Formula, Functional, Result
+1.5% strained NC-Si-CH2-Si-F dimer structure, "VASP (PBE, half hole)", N 1s CLS -1.08 eV; Si 2p core-level shift of the right atom 1.16 eV
HS–Si(O)–O–Si–CN surface dimer at +0.5% strain, "VASP (PBE, initial state)", N 1s CLS -0.15 eV; Si 2p core-level shift of the left atom 0.70 eV
NC–Si(CH2)–O–Si–H surface dimer under +1.5% strain, "VASP (PBE, half hole)", N 1s CLS -0.89 eV; Si 2p core-level shift of the left atom 1.34 eV
Br–Si–O–Si–CN dimers at +0.5% strain, "Quantum ESPRESSO (PBE, equivalent core)", N 1s CLS -1.50 eV; Si 2p core-level shift of the left atom 1.48 eV; Si 2p core-level shift of the right atom 1.54 eV
H–Si(NH)(O)–O–Si–OH dimer under +2% strain, "Quantum ESPRESSO (PBE, equivalent core)", N 1s CLS -0.32 eV; Si 2p core-level shift of the right atom 1.98 eV
H2N–Si–Si–CH3 dimers, r2SCAN ΔSCF with a full core hole, N 1s CLS 0.04 eV; Si 2p core-level shift of the left atom 0.57 eV; Si 2p core-level shift of the right atom 0.25 eV
H–Si(NH)–O–Si–CN dimer under +0.5% strain, r2SCAN ΔSCF with a full core hole, N 1s CLS -0.81 eV; Si 2p core-level shift of the left atom 1.20 eV
Cl–Si(NH)–O–Si–NH2 dimer under −1% strain, "VASP (PBE, initial state)", N 1s CLS -0.31 eV; Si 2p core-level shift of the left atom 1.10 eV
dimer-reconstructed HO–Si(NH)–O–Si–NH2 surface, "Quantum ESPRESSO (PBE, equivalent core)", N 1s CLS 0.14 eV; Si 2p core-level shift of the right atom 1.63 eV
H2N–Si–Si–F dimers at +1.5% strain, "VASP (PBE, initial state)", N 1s CLS -0.29 eV
HO–Si–CH2–Si–NH2 dimers at +1% strain, "Quantum ESPRESSO (PBE, equivalent core)", N 1s CLS 0.41 eV; Si 2p core-level shift of the right atom 1.04 eV
surface with F-Si-O-Si(NH)-OCH3 dimer units, "VASP (PBE, initial state)", N 1s CLS -0.56 eV; Si 2p core-level shift of the right atom 0.60 eV
oxygen-bridged dimer H3C–Si–O–Si(NH)–H at an applied strain of −1%, "VASP (PBE, initial state)", N 1s CLS -0.15 eV; Si 2p core-level shift of the right atom 0.44 eV
CH2-bridged silicon dimer terminated by H2N (left) and NH2 (right) at a strain of −1%, "VASP (PBE, initial state)", N 1s CLS 0.16 eV; Si 2p core-level shift of the right atom 0.19 eV
+0.5% strained HS-Si-NH-Si-Cl dimer structure, "VASP (PBE, half hole)", N 1s CLS -1.22 eV; Si 2p core-level shift of the right atom 1.26 eV
H2N–Si(CH2)–O–Si–H surface dimer under +1.5% strain, "Quantum ESPRESSO (PBE, equivalent core)", N 1s CLS 0.24 eV
F–Si–O–Si(CH2)(O)–NH2 surface dimer (ε = +0.5%), "VASP (PBE, half hole)", N 1s CLS 0.78 eV; Si 2p core-level shift of the left atom 2.09 eV
surface with H-Si-O-Si(NH)(NH)-OCH3 dimer units, "VASP (PBE, half hole)", N 1s CLS -0.92 eV; Si 2p core-level shift of the right atom 3.03 eV
H-Si(NH)-O-Si-Cl dimer structure, "VASP (PBE, half hole)", N 1s CLS -1.39 eV; Si 2p core-level shift of the left atom 1.15 eV
NC–Si(NH)–O–Si–H surface dimer under +0.5% strain, "VASP (PBE, initial state)", N 1s CLS -0.40 eV; Si 2p core-level shift of the left atom 0.69 eV
F–Si(NH)–O–Si–OCH3 dimer, "VASP (PBE, initial state)", N 1s CLS -0.49 eV; Si 2p core-level shift of the right atom 0.82 eV
−1% strained surface with H-Si(NH)-O-Si(O)-OCH3 dimers, "VASP (PBE, half hole)", N 1s CLS -1.71 eV; Si 2p core-level shift of the right atom 2.10 eV